{"formula": "Sr2OPo", "sg": "#129", "case": "neutral Sr vacancy (V_Sr) (10-fold site), 32-atom cell", "xc": "HSE06", "calculated gap between filled and empty levels [eV]": 1.178}
{"formula": "Rb2NaLiTe2", "sg": "P-4m2", "case": "neutral Te vacancy, 24-atom cell, from the pure elements", "xc": "PBEsol", "defect formation energy [eV]": 3.58}
{"formula": "BiScSr2O6", "sg": "#148", "case": "Lu at the Sr position (Lu_Sr), 1 in 8", "xc": "HSE06", "remark": "doubtful", "calculated widest gap near the Fermi level [eV]": 2.315}
{"formula": "TiLaSb2", "sg": "#129", "xc": "PBEsol", "density of states within about 0.2 eV of the Fermi level [states/eV per atom]": 0.784, "shear modulus (Hill average) [GPa]": 40.59, "Young's modulus (Hill average) [GPa]": 103.3, "elastic constant C11 [GPa]": 113.8, "elastic constant C12 [GPa]": 62.81, "elastic constant C13 [GPa]": 54.62}
{"formula": "Pb5S2Se2Te", "sg": "Cm", "case": "neutral Se vacancy (site 2 of 2), 30-atom cell", "xc": "HSE06", "calculated widest gap near the Fermi level [eV]": 0.779, "calculated gap between filled and empty levels [eV]": 0.779}
{"formula": "Mo3W4", "sg": "#12", "case": "(001) face, 5.2 Å film", "xc": "r2SCAN", "mean distance to the nearest neighbour [Å]": 2.571, "distance between the film's outermost nuclei [Å]": 4.122, "shortest distance between two atoms [Å]": 2.563}
{"formula": "Ga2Ti6As", "sg": "#189", "xc": "HSE06", "density of states within about 0.4 eV of the Fermi level [states/eV per atom]": 0.533}
{"formula": "M-type TaGdO4", "case": "W at the Gd position (W_Gd), 1 in 4", "xc": "PBEsol", "lattice constant a [Å]": 6.951, "lattice constant b [Å]": 11.00, "lattice constant c [Å]": 4.993, "mean distance from the doped site to its 8 nearest neighbours [Å]": 2.346, "change in volume per atom [%]": -2.215}